First-principles data

crystal & symmetry & system & theory & result \\
\hline
Ti$_3$Zr$_2$C$_2$N$_3$ & C2/m & hafnium incorporated on the zirconium sublattice (Hf$_{\mathrm{Zr}}$), 16.7% Hf substitution & r2SCAN & lattice constant a 10.42 Å; lattice constant b 3.139 Å; lattice constant c 7.676 Å; mean distance from the doped site to its 6 nearest neighbours 2.231 Å; change in volume per atom -0.357 % \\
Ca$_2$RuZn$_3$ & R$\bar{3}$m & - & PBEsol & lattice constant a 5.397 Å; lattice constant c 12.95 Å \\